* SiOCN (amorphous, 11 at% H, model formula Si40O40N18C10H14), reaction Si-N + H2S → Si-SH + H-N of one molecule with one Si-N bond, at one 1.74 Å bond picked as typical, with the attacked Si bonded to 2 O and 2 N, and the leaving N to 3 Si at angles of 107° and 124° to the bond, before the molecule comes: r2SCAN+rVV10 (remark: the glass is a bond-switching model) Bader charge of the attacked Si 3.18 e, Bader charge of the leaving N -2.32 e
* OSG (SiCOH) with a Si-CH2-Si to Si-O-Si ratio of 1:3 (Si32C16O48H32 cell), reaction Si-C + HBr → Si-Br + H-C of one molecule with one Si-C bond, at one 1.87 Å bond picked for a low transition state, with the attacked Si bonded to 2 O and 2 C, and the leaving C to 2 H and 2 Si at angles of 108°, 108° and 120° to the bond, with the molecule beside it, before it reacts: r2SCAN+rVV10 (remark: the glass is a bond-switching model) Bader charge of the attacked Si 3.03 e, Bader charge of the leaving C -1.44 e, Bader charge of the molecule's Br -0.42 e, Bader charge of the transferred H 0.37 e
* amorphous hydrogenated silicon carbide (a-SiC:H) containing 42 at.% hydrogen (Si40C44H60 model), reaction Si-CH3 + HBr → Si-Br + CH4 of one molecule with one Si-CH3 bond, at one 1.89 Å bond picked as typical, with the attacked Si bonded to 4 C, and the leaving C to 3 H and 1 Si at angles of 111°, 111° and 112° to the bond, in the product: r2SCAN+rVV10 (remark: the glass is a bond-switching model) Bader charge of the attacked Si 2.66 e, Bader charge of the molecule's Br -0.70 e
* non-crystalline SiOₓ of composition x = 1.75 (Si40O70 cell), reaction Si-Si + NH3 → Si-NH2 + H-Si of one molecule with one Si-Si bond, at one 2.31 Å bond picked as typical, with the attacked Si bonded to 3 O and 1 Si, and the leaving Si to 3 O and 1 Si at angles of 104°, 112° and 113° to the bond, with the molecule beside it, before it reacts: r2SCAN+rVV10 (remark: the glass is a bond-switching model; other bonds change too) Bader charge of the attacked Si 2.29 e, Bader charge of the leaving Si 2.61 e, Bader charge of the molecule's N -1.31 e, Bader charge of the transferred H 0.44 e
* amorphous CaMgSi2O6, reaction Si-O + HF → Si-F + H-O of one molecule with one Si-O bond, at one 1.91 Å bond picked for a low product, with the attacked Si bonded to 5 O, and the leaving O to 2 Si and 1 Mg at angles of 93° and 138° to the bond, before the molecule comes: r2SCAN+rVV10 (remark: a learned potential made the glass) Bader charge of the attacked Si 3.25 e, Bader charge of the leaving O -1.64 e
* amorphous-phase Si4O5N2, reaction Si-O + H2 → Si-H + H-O of one molecule with one Si-O bond, at one 1.65 Å bond picked for a low transition state and for a low product, with the attacked Si bonded to 2 O and 2 N, and the leaving O to 2 Si at an angle of 91° to the bond, in the product: r2SCAN+rVV10 (remark: a learned potential made the glass) Bader charge of the attacked Si 3.01 e, Bader charge of the leaving O -1.47 e, Bader charge of the molecule's attacking H -0.65 e, Bader charge of the transferred H 0.67 e
* organosilica glass (SiCOH) with equimolar CH3 and Si (model composition Si22C22O33H66), reaction Si-O + CH3OH → Si-OCH3 + H-O of one molecule with one Si-O bond, at one 1.64 Å bond picked for a low transition state, with the attacked Si bonded to 3 O and 1 C, and the leaving O to 2 Si at an angle of 127° to the bond, at the transition state: r2SCAN+rVV10 (remark: the glass is a bond-switching model) Bader charge of the attacked Si 3.13 e, Bader charge of the leaving O -1.54 e, Bader charge of the molecule's O -1.34 e, Bader charge of the transferred H 0.66 e
* silicon-rich hydrogenated amorphous silicon nitride (SiN:H) with 13% H (modelled as Si52N56H16), reaction Si-Si + NH3 → Si-NH2 + H-Si of one molecule with one Si-Si bond, at one 2.37 Å bond picked as typical, with the attacked Si bonded to 2 N and 2 Si, and the leaving Si to 1 H, 2 N and 1 Si at angles of 100°, 114° and 119° to the bond, at the transition state: r2SCAN+rVV10 (remark: the glass is a bond-switching model; other bonds change too; the highest of 2 saddles; a higher saddle may lie on the way) Bader charge of the attacked Si 1.95 e, Bader charge of the leaving Si 1.98 e, Bader charge of the molecule's N -1.77 e, Bader charge of the transferred H 0.07 e
* fluorine-doped silicate glass (SiOF) with 7 at% F (Si36F8O68 supercell), reaction Si-F + H2S → Si-SH + HF of one molecule with one Si-F bond, at one 1.58 Å bond picked as typical, with the attacked Si bonded to F at 1.58, O at 1.60, O at 1.62 and O at 1.62 Å, and the leaving F to 1 Si, at the transition state: r2SCAN+rVV10 (remark: the glass is a bond-switching model) Bader charge of the attacked Si 3.17 e, Bader charge of the leaving F -0.78 e, Bader charge of the molecule's S -0.41 e, Bader charge of the transferred H 0.44 e
* porous carbon-doped oxide (SiCOH) with a methyl-to-silicon ratio of 2:3 (Si27C18O45H54 supercell), reaction Si-CH3 + H2S → Si-SH + CH4 of one molecule with one Si-CH3 bond, at one 1.84 Å bond picked as typical, with the attacked Si bonded to 3 O and 1 C, and the leaving C to 3 H and 1 Si at angles of 110°, 111° and 111° to the bond, in the product: r2SCAN+rVV10 (remark: the glass is a bond-switching model) Bader charge of the attacked Si 3.13 e, Bader charge of the molecule's S -0.66 e